DFT results

Compound, Space group, Theory, G [GPa], Modulus of elasticity [GPa], Poisson ratio (ν), Crystal density [g/cm^3], Bulk modulus [GPa], Universal anisotropic index
tetragonal scandium telluride Sc2Te, "I4/mmm, no. 139", r2SCAN, 42.9, 108, 0.26, 5.29, 74.7, 0.51